Within ωB97M-V//ωB97X-D3(BJ), the gas-phase dissociative ionization e⁻ + ScEtCl2 → ScEtCl⁺ (rearranged) + Cl + 2 e⁻ (remark: not checked against measurements) is found to have a 0 K thermochemical threshold energy of 11.51 eV.

Within HSE06 ΔSCF on r²SCAN+rVV10 geometries, an O atom (in HMgO; bonded to H and Mg, and to Zn of the surface) of the adsorbed product of the step O-Mg(C5H5)* + H2O → O-Mg(OH)* + CpH (earlier: MgCp2 binds at O-H and loses Cp as CpH) on am-InGaZnO4 with a surface OH concentration of 6.9 per nm² (adsorbate coverage of 0.86 per nm²) (remark: not checked against measurements; one small patch, and a learned potential made the glass; the surface is metastable, as it has a lower form; the product may have lower forms) is found to have an O 1s binding energy shift relative to O bonded to 2 H in gas-phase H2O of -3.81 eV.

Within LC-ωPBE-D3(BJ)/SMD//B3LYP-D4, the aqueous cleavage of the Si-Cl bond of Si(SiH3)3-Cl (a cluster model of silicon after a halogen's etch) by H3PO4 (3 further explicit waters, etchant at 1 mol/L, associative path) (remark: this method missed its lab check; rough, as its top isn't a saddle) is found to have a ΔG‡ at 25 °C (maximum rise in G from the reactants or any prior minimum) of 73.4 kJ/mol and a log10 of the per-bond transition state theory rate in s⁻¹ at 25 °C in 1 M etchant of -0.1.

Within CCSD(T)//ωB97X-D3(BJ), the RhH(CO)⁺ + CO + 2e⁻ channel in electron ionization of gas-phase RhH(CO)2 (remark: not checked against measurements) is found to have a 0 K thermochemical threshold energy of 9.82 eV.

A substitutional Mn dopant in diamond cubic Si [Fd-3m] (charge 0, spin 3/2, about C3v symmetry, nucleus: Mn with 4 Si at 2.42 to 2.48 Å, part of the defect and with the most spin) was studied in HSE (remark: transition-metal guests' couplings missed their lab check; may be spin-contaminated; the orbital term is left out, and may be large), where its principal value of A(⁵⁵Mn) with the smallest absolute value equals -12.3 MHz, its ⁵⁵Mn principal hyperfine coupling constant of intermediate magnitude equals -59.8 MHz, its strongest principal component of the manganese-55 hyperfine interaction equals -59.8 MHz and its core-polarisation part of the ⁵⁵Mn Fermi contact term equals -338 MHz.

Within HSE06 on r²SCAN+rVV10 geometries, the rutile phase of TiO2 ((100) film clamped to the lattice of IrO2, space group Pnn2) (remark: not checked against measurements) is found to have a computed VBM–CBM gap of 3.7 eV.

Within harmonic transition-state theory on RPBE//rev-vdW-DF2, CH3CH(CH2)CH3 ligand loss, Al(CH3CH(CH2)CH3)I2* → AlI2* + CH3CH(CH2)CH3*, on the Al/Sc-terminated (111) face of Al3Sc is found to have a 200 °C forward rate constant, log10(k/s⁻¹) of 0.1, a 300 °C forward rate constant, log10(k/s⁻¹) of 2.3, a 400 °C forward rate constant, log10(k/s⁻¹) of 3.8, a log10 of the backward rate constant in site⁻¹ s⁻¹ at 300 °C and unit coverages of 7.1 and a log10 of the fraction of gas-phase collisions with the surface that lead to reaction at 300 °C of -7.8.

the product complex of the gas-phase protolysis CoCp2 + HI → CoCpI + CpH (S = 1/2) was studied in ωB97X-D3(BJ), where its molar entropy at 298 K and 1 bar referenced to the isolated reactants equals -135.6 J/(mol K), its Hirshfeld charge of the first reactant fragment equals 0.23 e and its sum of atomic spin populations over the first reactant equals 0.99.